Computed values

According to LDA, AlZr4N3 (P6_3/mmc, No. 194) (at 10 GPa) has a cell volume per atom of 13.1 A^3/atom.
According to PBEsol, B19 IrMo (Pmma, No. 51) has an average DOS within approximately ±0.2 eV of the Fermi level of 0.669 states/eV per atom, an average electron speed at the Fermi level of 5.757 10⁵ m/s, a direction-averaged Drude plasma frequency of 6.962 eV and a ρ0λ averaged over transport directions of 6.680 10⁻¹⁶ Ω m².
At the r2SCAN level, TaN (P63mc) shows an average DOS within approximately ±0.2 eV of the Fermi level of 0.185 states/eV per atom and an average electron speed at the Fermi level of 2.792 10⁵ m/s.
According to PBE, Ba2SbNbO6 (P4/mmm, No. 123) has a cell volume per atom of 15.8 A^3/atom.
At the HSE06@PBE level, zincblende Si0.5Ge0.5 (at 6 GPa) shows a calculated minimum vertical band gap of 3.286 eV.
At the r²SCAN+D3(BJ) level, ordered TiS1.4Se0.6 (P3m1, No. 156) (remark: doubtful: it includes the strain energy of another functional's geometry) shows a ΔEf of -1.49 eV per atom.
At the RPBE level, NbCu3Se3S (R3m, No. 160) (biaxially strained by +2% in the (11-20) plane) shows a me* of 1.11 m_0.
At the SevenNet-l3i5 (machine-learned potential) level, Ni3FeLi2O8 (R-3m, No. 166) (biaxially strained by +0.75% in the (0001) plane) shows a strain energy Es of 0.651 meV atom⁻¹ and a direction-averaged in-plane stress σip (positive for tension) of 1.412 GPa.